DFT results

[PBEsol] Sc5Pd2Au (space group I4/mcm), point defect Hf(Sc) (12-fold site), 1 in 20: substitution energy = 0.5 eV
[PBEsol] scheelite-type CaMoO4 (space group I41/a), K substituting for Mo, 1 in 8: net spin moment of the cell = 3 μB, largest spin moment on one atom = 0.356 μB